Computed values

[r2SCAN] Si at the bcc Mo Σ17 (530)[001] symmetric tilt grain boundary, substituting for Mo 0.5 Å from the boundary plane, one solute atom per 0.87 nm² (remark: this method missed its lab check): energy change on moving the solute from a substitutional site in bulk Mo to the segregation site = -0.64 eV